Computed values

Crystal; Symmetry; Case; Theory; Remark; Result
Sc4GaN3; P63/mmc; Sc-site W (W_Sc) (3-fold site), dopant: W, 3.12%; DFT (PBEsol); -; electronic DOS in a window of about ±0.4 eV centered on the Fermi energy 0.234 states/eV per atom
CuZnAs; F-43m; Zn-site Cd (Cd_Zn), sublattice concentration 1/8; DFT (r2SCAN); -; substitution energy 0.30 eV
LiUN2; I41/amd; -; PBEsol+SOC; -; magnetic moment per atom 0.19 μB/atom
Au2ZnAgPd4In4; Cm; -; AM05; -; electronic DOS in a window of about ±0.4 eV centered on the Fermi energy 0.310 states/eV per atom
Rh2Pd; P-3m1; neutral B interstitial (B_i), 27-atom simulation cell; r2SCAN+SOC; -; electronic DOS in a window of about ±0.4 eV centered on the Fermi energy 1.413 states/eV per atom
Ti7VMo4Co4; Immm; close pair; DFT (PBEsol); -; "electronic DOS in a window of about ±0.4 eV centered on the Fermi energy 0.821 states/eV per atom; pair interaction energy (negative = attractive) -0.007 eV"
Cu2ZnO4; R3m; Zn-site Al (Al_Zn) (6-fold site), sublattice concentration 1/4; DFT (PBEsol); -; substitution energy -5.14 eV
CaMg3; P63/mmc; (0001) surface, 10.6 Å film; optB88-vdW; -; WF 3.71 eV
TiS2; I41/amd; Al substituting for Ti, 1 in 8; DFT (r2SCAN); -; substitution energy 2.28 eV
PtCu2Al; F-43m; (110) surface, slab thickness = 8.4 Å; SOGGA; doubtful: it includes the strain energy of another functional's geometry; γ_surf 1.74 J/m²
Hf2TlC MAX phase; -; C-site N (N_C), sublattice concentration 1/8; DFT (PBEsol); -; substitution energy -1.75 eV
Ti3VRu8Ni4; I4/mmm; -; optB86b-vdW; -; electronic DOS in a window of about ±0.4 eV centered on the Fermi energy 0.949 states/eV per atom
SnPb5Se8; C2/m; -; rVV10; -; E_form -0.40 eV atom⁻¹
Mn5FeCo4; P4/mmm; (110) surface, 4.0 Å film; PET-OMat-S (machine-learned potential); -; γ_surf 2.45 J/m²
Ba2OHI; C2/m; -; DFT (PBEsol); -; "transverse sound velocity v_t of the polycrystalline aggregate 1.639 km/s; Θ_D (elastic) 180.6 K"
Cs3RbTe2Cl8Br4; P-4m2; -; r2SCAN+SOC; -; volume per atom 34.0 Å³ per atom